Simulation summary

* Pd2GeSi in Pmn21: DFT-PBEsol enthalpy of formation -0.56 eV per atom
* BiSbTe3 in R3m: PET-OMat-S+D3(BJ) (machine-learned potential) enthalpy of formation -0.17 eV per atom